- CeMgNi2As2 (P-3m1): r2SCAN product of resistivity and electron mean free path along the least favourable axis 25.6 ×10⁻¹⁶ Ω m²
- MgNiO6Pt2 (Cmmm): r2SCAN+U average net Bader charge per Mg atom 1.77 e, average net Bader charge per Ni atom 1.08 e, average net Bader charge per Pt atom 1.62 e, average net Bader charge per O atom -1.02 e
- Ru3V (P6_3/mmc): r2SCAN Ru quadrupolar coupling constant CQ (absolute value) 13.7 MHz, maximum ruthenium nuclear quadrupole resonance (NQR) frequency 3.81 MHz
- Co5GeLa12 (Immm): r2SCAN mean atomic volume 27 Å³ per atom
- IrRh3Y2 (R-3m): r2SCAN calculated fundamental gap including spin–orbit effects 0.00 eV
- CuTa5 (C2/m): r2SCAN electron occupation of the 5d subshell per tantalum atom 4.1, Ta 5d-band center vs. EF (occupied states) -2.02 eV, electron occupation of the 3d subshell per copper atom 9.6, Cu 3d-band center vs. EF (occupied states) -3.45 eV
- gallium monotelluride (C2/m): r2SCAN+rVV10 shifted to the HSE06 gap calculated blueshift of the absorption onset from the bandgap 0.89 eV, direct-transition absorption onset at α = 10 × 10⁴ cm⁻¹ 2.49 eV, α at 589 nm (direct transitions only) 4.2 per μm, theoretical maximum power conversion efficiency of a 0.5 μm thick solar cell from direct absorption 6.5 %
- HfZrRu (I4mm): r2SCAN principal component of the electric field gradient at the hafnium site 9.63 ×10²¹ V/m², Hf quadrupolar asymmetry parameter ηQ 0.00, Hf quadrupolar coupling constant CQ (absolute value) 784 MHz, maximum hafnium nuclear quadrupole resonance (NQR) frequency 168 MHz, principal component of the electric field gradient at the zirconium site 2.58 ×10²¹ V/m², Zr quadrupolar asymmetry parameter ηQ 0.00
- La3Pd2Rh7 (R-3m): r2SCAN mean atomic volume 18 Å³ per atom
- MnScN2 (C2/m): r2SCAN CBM effective mass 0.78 mₑ
- C26H18N8O6 (P-1): r2SCAN+rVV10 closest H–O contact distance 1.00 Å, closest H–N contact distance 1.01 Å, closest C–H contact distance 1.08 Å, closest C–O contact distance 1.22 Å, closest C–N contact distance 1.30 Å, dNN(C–C) 1.38 Å
- As4CoPdSr2 (Amm2): r2SCAN unscreened plasma frequency 2.50 eV, rms Fermi velocity ⟨v_F²⟩^(1/2) 3.90 ×10⁵ m/s, ρ0λ product 33.5 ×10⁻¹⁶ Ω m², lowest plasma frequency ωp 1.31 eV, max. plasma freq. 3.04 eV, ρ0λ along the best axis 23.7 ×10⁻¹⁶ Ω m²
- Fe4V3 (R-3): r2SCAN shear modulus μ 98.2 GPa, Young's modulus E 235 GPa, transverse contraction ratio 0.20, mass per unit volume 7.14 g/cm3, bulk modulus 128 GPa, universal anisotropy index A^U 0.04
- BaCu6Si2 (P4/mmm): r2SCAN N(EF) 0.36 per eV per atom
- Ge3Ir4Y2Zr (P-4m2): r2SCAN electron occupation of the 4s subshell per germanium atom 1.3, Ge 4s-band center vs. EF (occupied states) -9.77 eV, electron occupation of the 4p subshell per germanium atom 2.9, Ge 4p-band center vs. EF (occupied states) -4.10 eV
- FeSiO3 (Pbca): r2SCAN+U hydrostatic pressure coefficient of the energy gap -6.6 meV/GPa, calculated V(dE_g/dV) 0.60 eV, calculated hydrostatic deformation potential of the lowest direct gap (dE/d ln V) 0.60 eV, d ln M/d ln V 0.02, bulk modulus 90.9 GPa [experimental value: bulk modulus = 101 GPa (ferrosilite, 298 K, adiabatic, Voigt-Reuss-Hill average)]